Simulation summary

HSE06 ΔSCF on r2SCAN+rVV10 geometries run on α-cristobalite SiO2(101) with 4.9 single silanols per nm², B atom (bonded to 3 F, and to O of the surface) of intact adsorbed BF3, coverage 0.61 per nm² (remark: its lab check passed, but had no case like this) finished: BE(B 1s) relative to E_vac of the surface prior to adsorption (single-line experimental calibration) = 200.63 eV